{"formula": "hexagonal niobium(IV) selenide", "sg": "P6_3/mmc, #194", "case": "ultrathin sheet, 1 layer", "xc": "SCAN", "electronic DOS in a window of about ±0.2 eV centered on the Fermi energy [states/eV per atom]": 0.857}
{"formula": "trigonal Cd1 Pb1 Se1 Te1 (11-20)", "sg": "P3m1, #156", "case": "4.6 Å film", "xc": "HSEsol", "IP [eV]": 5.64}
{"formula": "rhombohedral ordered Ge0.375Si0.625", "sg": "R3m, #160", "case": "arsenic at the silicon position (AsSi) (site 5 of 5), 20% As", "xc": "PBEsol", "unit-cell parameter a [Å]": 3.986, "unit cell dimension c [Å]": 37.59, "average bond length at the dopant site (4 nearest neighbors) [Å]": 2.435, "relative change in mean atomic volume [%]": 2.876}
{"formula": "MgTaNbO6", "sg": "P-421m", "case": "(100) surface, 9.5 Å film", "xc": "HSE06@PBE", "electron affinity [eV]": 4.30}
{"formula": "tetragonal ordered Sc0.6Ga0.4N (110)", "sg": "I4/mmm, #139", "case": "6.6 Å film", "xc": "PBE", "electron affinity [eV]": 2.89}
{"formula": "trigonal intermetallic CoCuSn2", "sg": "P-3m1, #164", "xc": "PBEsol", "remark": "without LO-TO splitting", "highest optical phonon frequency at Γ [cm-1]": 250}
{"formula": "orthorhombic NaAs (sodium arsenide)", "sg": "P2_12_12_1, #19", "case": "(100) surface, 14.8 Å film", "xc": "SevenNet-0 (machine-learned potential)", "surface energy γ [J/m2]": 0.29}
{"formula": "trigonal ordered HgS0.5Se0.5 (11-20)", "sg": "P3m1, #156", "case": "4.3 Å film", "xc": "PBEsol+D3", "IP [eV]": 5.74}
{"formula": "CaBe2CS", "sg": "P3m1", "case": "(11-20) surface, 6.9 Å film", "xc": "HSE06@PBE", "calculated energy gap [eV]": 2.68}
{"formula": "CoRu2Al3", "sg": "P-3m1", "xc": "PBEsol", "ΔE_mix vs. Pm-3m RuAl and Pm-3m CoAl [meV atom⁻¹]": 0.133}
{"formula": "SnSe2", "sg": "I-42d", "case": "(110) surface, 10.2 Å film", "xc": "HSE06@PBE", "IP [eV]": 6.50}
{"formula": "rhombohedral magnesium hafnate", "sg": "R3c, #161", "case": "neutral oxygen interstitial (O_i), 40-atom cell", "xc": "PBEsol", "largest host-atom relaxation distance [Å]": 0.631}